Simulation summary

r2SCAN run on monoclinic La(IO3)3 (Cc), (201) face finished: surface energy σ = 0.50 J/m2
r2SCAN+rVV10 run on Cd2SbAs2I (C2/c), (100) surface finished: surface energy σ = 0.54 J/m2
r2SCAN+rVV10 run on Co3InSn2 (P6/mmm), (0001) surface finished: surface energy σ = 1.44 J/m2
r2SCAN run on WMo (Cmmm), (131) surface finished: surface energy σ = 3.43 J/m2
r2SCAN run on Mg2GaSbN4 (Pc), (010) surface finished: surface energy σ = 1.42 J/m2
r2SCAN+rVV10 run on monoclinic NbI3Cl (C2/m), (001) face finished: surface energy σ = 0.13 J/m2
r2SCAN run on hexagonal YPdZn (P-62m), (11-20) face finished: surface energy σ = 1.26 J/m2
r2SCAN run on cubic potassium auride oxide (Pm-3m), (100) face finished: surface energy σ = 0.26 J/m2
r2SCAN run on trigonal TaGeSi (P3212), (2-1-11) face finished: surface energy σ = 1.76 J/m2
r2SCAN run on tetragonal Mg2SeS (P-4m2), (100) face finished: surface energy σ = 0.60 J/m2
r2SCAN+rVV10 run on triclinic RbH2I3O9 (P1), (10-1) face finished: surface energy σ = 0.41 J/m2
r2SCAN run on rocksalt barium monoxide (Fm-3m), (100) face finished: surface energy σ = 0.39 J/m2
r2SCAN run on triclinic Fe3Al2Si3 (P-1), (10-1) face, non-spin-polarized finished: surface energy σ = 2.04 J/m2
r2SCAN+rVV10 run on 1T-titanium(IV) sulfide (P-3m1), (0001) face finished: surface energy σ = 0.18 J/m2
r2SCAN+rVV10 run on monoclinic Y6Ir5 (C2/m), (100) face finished: surface energy σ = 1.18 J/m2
r2SCAN+rVV10 run on half-Heusler ScNiBi, (110) face, non-spin-polarized finished: surface energy σ = 1.50 J/m2